the Σ3 (111)[1-10] STGB in fcc Ag (boundary-normal tension at 0 K under lateral constraint, 12-site bicrystal cell (narrowest 2.9 Å across), GB-to-GB distance 14 Å) was studied in DFT-r2SCAN (remark: not checked against measurements; too small to tell from the scatter between runs), where its change in ideal tensile strength relative to the perfect crystal pulled the same way in its primitive cell equals 0.6 %.